Calculated properties

With DD-PBE0 on r2SCAN+rVV10 geometries, we obtain for the 8-formula-unit anatase TiO2 cell containing 1 substitutional Dy_Ti and 1 interstitial H_i (space group P1, fully optimized lattice, most stable atomic arrangement found) (remark: not checked against measurements; 4f levels left out) a calculated band gap of 3.8 eV. With RPBE//rev-vdW-DF2, we obtain for *CH2CH → *CH2C + *H on Mo5Si3(110) (Si-terminated) (remark: not checked against measurements) a reaction energy relative to isolated adsorbed species, without coadsorbate interactions of -0.23 eV.